pair of neutral Ag and Hg atoms in vacuum, pair energy minus the sum of the isolated-atom energies, lowest state found by scalar-relativistic r2SCAN (remark: not checked against measurements) => V(r = 2.6 Å) -0.373 eV
an isolated pair of neutral He and Cl atoms, lowest electronic state found, relative to the separate atoms by scalar-relativistic CCSD(T) (remark: not checked against measurements) => V(r = 0.25 Å) 579.5 eV, V(r = 0.3 Å) 412.0 eV, V(r = 0.35 Å) 299.1 eV, V(r = 0.4 Å) 219.1 eV, V(r = 0.45 Å) 161.5 eV, V(r = 0.5 Å) 119.8 eV
an isolated pair of neutral Te and Xe atoms, lowest electronic state found, relative to the separate atoms by scalar-relativistic LDA (remark: not checked against measurements) => V(r = 2.4 Å) 0.900 eV, V(r = 2.6 Å) 0.215 eV, V(r = 2.8 Å) 0.087 eV, V(r = 3 Å) 0.081 eV, V(r = 3.25 Å) -0.100 eV, V(r = 3.5 Å) -0.139 eV
pair of neutral W and Re atoms in vacuum, pair energy minus the sum of the isolated-atom energies, lowest state found by scalar-relativistic ωB97M-V (remark: not checked against measurements) => V(r = 0.45 Å) 7328.6 eV, V(r = 0.5 Å) 5149.4 eV, V(r = 0.6 Å) 2598.8 eV, V(r = 0.7 Å) 1402.5 eV, V(r = 0.8 Å) 791.6 eV, V(r = 0.9 Å) 458.0 eV
an isolated pair of neutral V and Ba atoms, lowest electronic state found, relative to the separate atoms by scalar-relativistic MP2 (remark: not checked against measurements) => V(r = 1 Å) 166.8 eV, V(r = 1.1 Å) 108.4 eV, V(r = 1.2 Å) 72.00 eV, V(r = 1.3 Å) 47.12 eV, V(r = 1.8 Å) 4.991 eV
an isolated pair of neutral Cd and Re atoms, lowest electronic state found, relative to the separate atoms by scalar-relativistic r2SCAN (remark: not checked against measurements) => V(r = 0.9 Å) 430.8 eV, V(r = 1 Å) 267.5 eV
an isolated pair of neutral S and I atoms, lowest electronic state found, relative to the separate atoms by scalar-relativistic MP2 (remark: not checked against measurements) => V(r = 0.4 Å) 2833.6 eV, V(r = 0.5 Å) 1547.3 eV, V(r = 0.6 Å) 923.1 eV, V(r = 0.7 Å) 555.8 eV, V(r = 0.8 Å) 347.4 eV, V(r = 0.9 Å) 228.0 eV
pair of neutral F and Zn atoms in vacuum, pair energy minus the sum of the isolated-atom energies, lowest state found by scalar-relativistic MP2 (remark: not checked against measurements) => V(r = 0.45 Å) 719.7 eV, V(r = 0.5 Å) 518.8 eV, V(r = 0.6 Å) 287.7 eV, V(r = 0.7 Å) 170.3 eV, V(r = 0.8 Å) 104.1 eV, V(r = 0.9 Å) 61.74 eV
an isolated pair of neutral Sc and Tc atoms, lowest electronic state found, relative to the separate atoms by scalar-relativistic PBE0 (remark: not checked against measurements) => V(r = 1.2 Å) 35.78 eV, V(r = 1.3 Å) 19.77 eV, V(r = 1.4 Å) 9.901 eV, V(r = 1.5 Å) 4.081 eV, V(r = 1.6 Å) 0.927 eV, V(r = 1.8 Å) -1.869 eV
an isolated pair of neutral La and Ta atoms, lowest electronic state found, relative to the separate atoms by scalar-relativistic r2SCAN (remark: not checked against measurements) => V(r = 0.4 Å) 8659.4 eV, V(r = 0.45 Å) 5974.4 eV, V(r = 0.5 Å) 4268.3 eV, V(r = 0.6 Å) 2331.3 eV, V(r = 0.7 Å) 1329.2 eV, V(r = 0.8 Å) 785.4 eV
an isolated pair of neutral H and Au atoms, lowest electronic state found, relative to the separate atoms by scalar-relativistic MP2 (remark: not checked against measurements) => V(r = 0.07 Å) 8518.5 eV, V(r = 0.1 Å) 4843.9 eV, V(r = 0.125 Å) 3306.1 eV, V(r = 0.15 Å) 2356.7 eV, V(r = 0.2 Å) 1305.3 eV, V(r = 0.25 Å) 796.9 eV
an isolated pair of neutral O and Ca atoms, lowest electronic state found, relative to the separate atoms by scalar-relativistic LDA (remark: not checked against measurements) => V(r = 0.1 Å) 11701.6 eV, V(r = 0.125 Å) 8204.6 eV, V(r = 0.15 Å) 6038.5 eV, V(r = 0.2 Å) 3542.0 eV, V(r = 0.25 Å) 2218.7 eV, V(r = 0.3 Å) 1468.6 eV
an isolated pair of neutral Co and Ru atoms, lowest electronic state found, relative to the separate atoms by scalar-relativistic PBE0 (remark: not checked against measurements) => V(r = 1.3 Å) 20.85 eV, V(r = 1.4 Å) 11.78 eV, V(r = 1.5 Å) 6.493 eV, V(r = 1.6 Å) 3.237 eV, V(r = 1.8 Å) -0.374 eV, V(r = 2 Å) -1.560 eV
pair of neutral Ca and Ti atoms in vacuum, pair energy minus the sum of the isolated-atom energies, lowest state found by scalar-relativistic r2SCAN (remark: not checked against measurements; r2SCAN's free Ti atom has a configuration that isn't the lowest in CCSD(T)) => V(r = 2.4 Å) -0.389 eV
pair of neutral Tc and Ru atoms in vacuum, pair energy minus the sum of the isolated-atom energies, lowest state found by scalar-relativistic MP2 (remark: not checked against measurements) => V(r = 0.45 Å) 3745.5 eV, V(r = 0.5 Å) 2725.3 eV, V(r = 0.6 Å) 1549.6 eV, V(r = 0.7 Å) 914.7 eV, V(r = 0.8 Å) 531.5 eV, V(r = 0.9 Å) 307.8 eV
pair of neutral P and Ar atoms in vacuum, pair energy minus the sum of the isolated-atom energies, lowest state found by scalar-relativistic CCSD(T) (remark: not checked against measurements) => V(r = 1 Å) 82.99 eV, V(r = 1.1 Å) 54.42 eV, V(r = 1.2 Å) 35.58 eV, V(r = 1.3 Å) 23.47 eV, V(r = 1.4 Å) 15.73 eV, V(r = 1.5 Å) 10.77 eV